Computed values

Ga2Nb3 (space group P4/mbm), Ag in dilute solid solution by r2SCAN => Nb-site substitutional solution enthalpy of Ag 1.00 eV, Nb-site substitutional solution enthalpy of Ag at solute saturation 1.00 eV, volume change per Ag atom substituting for Nb 0.3 Å3, binding energy between a vacancy and substitutional silver on the niobium site 0.61 eV